Calculated properties

Task: estimate the DFT (r2SCAN) result for Zr on Hf's site next to a vacancy of O in monoclinic HfO2 (P21/c) (charge -2, on the O site with 4 Hf at 2.14 to 2.25 Å) (remark: the ground state's spin is unsure; the vacancy's electrons may be shared out unevenly).
Answer: Bader charge of O (one atom 2.9 Å from the defect's centre) -1.36 e, Bader charge of O (mean over 2 atoms 3.1 Å from the defect's centre) -1.29 e, Bader charge of O (mean over 2 atoms 3.2 Å from the defect's centre) -1.38 e, Bader charge of O (one atom 3.4 Å from the defect's centre) -1.31 e, Bader charge of O (one atom 3.8 Å from the defect's centre) -1.31 e and Bader charge of Hf (one atom 3.8 Å from the defect's centre) 2.62 e

Task: estimate the r2SCAN on r2SCAN+rVV10 geometries result for a surface O atom (bonded to Si, and to Sb of the adsorbate; 0.4 Å below the adsorbate-free surface's top heavy atom) beside the adsorbed product of the step O-Sb(OEt)2* + Te(SiMe3)2 → O-Sb(OEt)(Te(SiMe3))* + SiMe3(OEt) (earlier: Sb(OEt)3 binds at O-H and loses OEt as EtOH) on α-cristobalite SiO2(101) slab with single (Q3) silanols at a coverage of 4.9 nm⁻² (surface coverage 0.61 nm⁻²) (remark: the product may have lower forms).
Answer: Bader charge of O (ground state) -1.47 e